Calculated properties

Crystal	Theory	Remark	Result
one Cs atom on a free-standing octahedral (1T) ZrS2 monolayer missing one S atom from its upper face	HSE06+rVV10 on r2SCAN+rVV10 geometries	the same calculation in r2SCAN+rVV10 missed its lab check	transition-state energy for penetration relative to the free atom 2.17 eV; energy of the penetration transition state referenced to the adatom on the pristine sheet 5.24 eV
one Se atom on free-standing graphene with a single C vacancy whose 3 rim atoms are replaced by N	r2SCAN+rVV10	r2SCAN+rVV10 missed the one such barrier measured; bonds of the sheet break open	transition-state energy for permeation relative to the free atom 1.95 eV